First-principles data

MeSO3H adsorbed on amorphous SiO2 with 4.1 F per nm², non-dissociative adsorption, θ = 0.69 nm⁻² | r²SCAN+rVV10 (remark: one small patch, and a learned potential made the glass; the surface is metastable, as it has a lower form) | deformation energy of the surface 0.05 eV | deformation energy of the adsorbate 0.02 eV | interaction energy of the deformed adsorbate and surface -0.76 eV | nonlocal dispersion term of the adsorption energy -0.30 eV
HfI4 adsorbed on Si0.5Ge0.5(100)-(2×1), with one H on each dimer atom, coverage 0.82 per nm², intact | r²SCAN+rVV10 (remark: one random arrangement of the alloy) | deformation energy of the surface 0.04 eV | deformation energy of the adsorbate 0.14 eV | interaction energy of the deformed adsorbate and surface -0.71 eV | nonlocal dispersion term of the adsorption energy -0.47 eV | zero-point energy change on adsorption 0.01 eV | highest harmonic wavenumber of the adsorbate 212 cm-1
CH2F2-adsorbed hydroxylated m-HfO2 (-111) surface, 2.3 bridging and 2.3 terminal OH groups/nm², non-dissociative adsorption, θ = 0.76 nm⁻² | r²SCAN+rVV10 | deformation energy of the surface 0.06 eV | deformation energy of the adsorbate 0.04 eV | interaction energy of the deformed adsorbate and surface -0.87 eV | nonlocal dispersion term of the adsorption energy -0.21 eV | zero-point energy change on adsorption 0.04 eV | highest harmonic wavenumber of the adsorbate 3180 cm-1
atomic fluorine on the bare silicon (100) surface with p(2×2) tilted dimers, coverage of 0.85 × 10¹⁴ cm⁻² | r²SCAN+rVV10 | deformation energy of the surface 0.39 eV | interaction energy of the deformed adsorbate and surface -6.06 eV | nonlocal dispersion term of the adsorption energy -0.04 eV | zero-point energy change on adsorption 0.06 eV | highest harmonic wavenumber of the adsorbate 845 cm-1